First-principles data

[PBEsol ΔSCF on HSE06 geometries] (0001) GaN capped with Al2O3, Al atom (bonded to 5 O at 1.82 to 1.93 Å; 2.3 Å from the defect's centre; 4.2 Å into the amorphous Al2O3 from the interface at the N face (000-1) of GaN) at interstitial H (charge +1; 3.5 Å into the amorphous Al2O3 from the interface at the N face (000-1) of GaN) in a stack (remark: atoms' shifts narrowly missed their lab check; one small model of the interface; the glass has partly ordered; includes a wider rearrangement of the stack; the frozen core made Al's shifts 12% off in test molecules): Al 2p core-level shift with respect to the mean binding energy in the interior of a-Al2O3 without the defect = 0.72 eV, initial-state component of the Al 2p binding-energy shift, referenced to the average peak position inside the pristine a-Al2O3 = 0.73 eV, Al 2p binding energy shift arising from final-state effects, relative to the average line inside the amorphous Al2O3 in the absence of the defect = -0.01 eV